Pb4Y3BiO14 (R-3m); r²SCAN; occupation n_6s per Pb atom 0.9; barycentre of the filled part of the Pb 6s band referenced to the valence band edge E_v -7.06 eV; occupation n_6p per Pb atom 0.9; barycentre of the filled part of the Pb 6p band referenced to the valence band edge E_v -3.53 eV; occupation n_4d per Y atom 1.1; barycentre of the filled part of the Y 4d band referenced to the valence band edge E_v -2.51 eV